First-principles data

We ran LAK on r2SCAN geometries on an O atom (bonded to 2 In and 1 Ga at 1.84 to 2.11 Å) in InGaZnO₄ (amorphous, low density, 5.53 g/cm³) (defect-free, melt-quenched sample 8) (remark: such values missed their lab check; a learned potential made the glass) and found that its quadrupole coupling C_Q of ¹⁷O is 4.94 MHz.